First-principles data

Sr<sub>3</sub>Th<sub>3</sub>NpN<sub>8</sub> [R-3m] / r²SCAN / distance to the next valence band of its spin: 0.21 eV
cubic Ag<sub>2</sub>WO<sub>4</sub> / r²SCAN shifted to the HSE06 gap / onset of direct absorption at 10 per μm: 4.95 eV / direct absorption at 589 nm: 0.00 per μm / efficiency of an ideal solar cell 0.5 μm thick by direct absorption: 0.0 %
Hf<sub>8</sub>Fe<sub>2</sub>Pt [C2/m] / r²SCAN / nearest neighbours (Hf–Fe): 2.35 Å / nearest neighbours (Hf–Pt): 2.80 Å
LiMgCl<sub>3</sub> [C2/m] / r²SCAN / hole mass (at 8° from [101]): 1.2 m_e / hole mass (at 8° from [10−1]): 2.5 m_e / hole mass (along b): 10 m_e
Sr<sub>3</sub>IrO<sub>6</sub> [P1] / r²SCAN / formation energy: -2.31 eV/atom
Rb<sub>2</sub>K<sub>3</sub>InPb<sub>8</sub> [R-3m] / r²SCAN / volume: 39.1 Å³/atom
NbV<sub>6</sub>Mo<sub>2</sub> [C2/m] / r²SCAN / mean Bader charge (Nb): 0.12 e / mean Bader charge (V): 0.29 e / mean Bader charge (Mo): -0.92 e
Rb<sub>2</sub>CaCuF<sub>6</sub> [P4/mmm] / r²SCAN / magnetic moment: 0.00 μB/atom
NaFeInF<sub>6</sub> [P4<sub>2</sub>nm] / r²SCAN+U / largest spin moment within a sphere: 3.49 μB / best other order less best altermagnet: -0.7 meV per magnetic atom
Zr4RuCu [Cmmm] / r²SCAN / electrons per atom (filled shells, Zr 4d): 3.1 / band centre from the Fermi level (filled shells, Zr 4d): -1.68 eV / electrons per atom (filled shells, Ru 4d): 7.4 / band centre from the Fermi level (filled shells, Ru 4d): -2.47 eV / electrons per atom (filled shells, Cu 3d): 9.7 / band centre from the Fermi level (filled shells, Cu 3d): -3.43 eV
Li3Rh2NpSe6 [C2/m] / r²SCAN / magnetic moment: 0.00 μB/atom
CaMgGa [Pmmn] / r²SCAN / states at the Fermi level per eV per atom of its element (Ca 3d): 0.32 / states at the Fermi level per eV per atom of its element (Ga 4s): 0.015 / states at the Fermi level per eV per atom of its element (Ga 4p): 0.77
Rb6GaAs3 [P21/m] / r²SCAN+rVV10 / field gradient Vzz (Ga): 13.9 ×10²¹ V/m² / field gradient's asymmetry (Ga): 0.19 / quadrupole coupling size (Ga): 57.5 MHz / highest NQR line (Ga): 28.9 MHz
ZrPd<sub>2</sub>Au<sub>6</sub> [C2/m] / r²SCAN / states at Fermi level with spin-orbit coupling: 0.34 per eV per atom
Y<sub>2</sub>Nb<sub>2</sub>GeSi [P4mm] / r²SCAN / interband ε2 (3 eV): 17 / interband ε2 (5 eV): 8.0
KGaSn<sub>2</sub>F<sub>8</sub> [P-1] / r²SCAN / volume: 17.2 Å³/atom
CaTiRh [P4/nmm] / r²SCAN / electrons per atom (filled shells, Ti 3d): 2.9 / band centre from the Fermi level (filled shells, Ti 3d): -2.15 eV / electrons per atom (filled shells, Rh 4d): 8.5 / band centre from the Fermi level (filled shells, Rh 4d): -3.01 eV
Tb<sub>2</sub>B<sub>2</sub>C<sub>3</sub> [Cmmm] / r²SCAN / interband ε2 (0.5 eV): 27 / interband ε2 (0.75 eV): 21 / interband ε2 (1 eV): 19 / interband ε2 (1.25 eV): 19 / interband ε2 (1.5 eV): 18 / interband ε2 (2 eV): 19
Ba<sub>2</sub>InGa<sub>4</sub>Sn<sub>3</sub> [P-4m2] / r²SCAN / elastic constant (C11): 57.6 GPa / elastic constant (C12): 57.1 GPa / elastic constant (C13): 25.4 GPa / elastic constant (C33): 80.9 GPa / elastic constant (C44): 29.3 GPa / elastic constant (C66): 20.5 GPa
CsKGa<sub>2</sub>Cl<sub>8</sub> [R-3] / r²SCAN+rVV10 shifted to the HSE06 gap / refractive index at long wavelengths: 1.64 / electronic permittivity: 2.70 / refractive index at 589 nm: 1.66 / birefringence at long wavelengths: 0.002 / birefringence at 589 nm: 0.002 / Abbe number: 47
Y3NiN [Cmcm] / r²SCAN / electrons per atom (filled shells, Y 4d): 1.9 / band centre from the Fermi level (filled shells, Y 4d): -1.87 eV / electrons per atom (filled shells, Ni 3d): 8.9 / band centre from the Fermi level (filled shells, Ni 3d): -1.80 eV / electrons per atom (filled shells, N 2p): 4.2 / band centre from the Fermi level (filled shells, N 2p): -3.32 eV
FeNiRhIr [Pmm2], 193Ir Mössbauer spectrum / r²SCAN / isomer shift against Ir metal (Ir): 0.70 mm/s
Zr<sub>2</sub>NiSi [P2<sub>1</sub>/m] / r²SCAN / colour CIELAB (L*): 73 / colour CIELAB (a*): 4 / colour CIELAB (b*): 1 / colour CIELAB (C*): 4
Ba<sub>3</sub>Rh<sub>4</sub>Zn<sub>4</sub> [I-43m] / r²SCAN / calculated band gap: 0.00 eV
K3UPu2S6 [C2/m] / r²SCAN+rVV10 / magnetic moment: 1.08 μB/atom
Y<sub>4</sub>Rh<sub>9</sub>Ga<sub>5</sub> [R-3m] / r²SCAN / resistivity times mean free path along worst axis: 32.2 ×10⁻¹⁶ Ω m²
Ca<sub>4</sub>ZnGa [P4/mmm] / r²SCAN / resistivity times mean free path along worst axis: 18.0 ×10⁻¹⁶ Ω m² / spin polarisation of current: 1 %
PdAgAuIn [F-43m] / r²SCAN / absorption of a small sphere in water (400 to 700 nm): 35 μm²/μm³ / absorption of a small sphere in water (700 to 1350 nm): 0.84 μm²/μm³
Ti<sub>5</sub>FeZn<sub>4</sub> [P4/mmm] / r²SCAN / permittivity at 633 nm (ε1): 1.1 / permittivity at 633 nm (ε2): 23
NaBa<sub>2</sub>AgO<sub>4</sub> [P4/mmm] / r²SCAN shifted to the HSE06 gap / refractive index at long wavelengths: 2.08 / electronic permittivity: 4.31 / refractive index at 589 nm: 2.18 / birefringence at long wavelengths: 0.286 / birefringence at 589 nm: 0.378 / onset of direct absorption at 1 per μm: 3.08 eV
ScAu<sub>4</sub>Si<sub>2</sub> [Cmmm] / r²SCAN / plasma frequency: 5.30 eV / rms Fermi velocity: 7.83 ×10⁵ m/s / resistivity times mean free path: 14.5 ×10⁻¹⁶ Ω m² / lowest plasma frequency: 4.77 eV / highest plasma frequency: 5.60 eV / resistivity times mean free path along best axis: 13.7 ×10⁻¹⁶ Ω m²
Pt<sub>2</sub>ZnAl<sub>2</sub> [P-3m1] / r²SCAN / states at Fermi level with spin-orbit coupling: 0.30 per eV per atom / cohesive energy with spin-orbit coupling: 4.67 eV/atom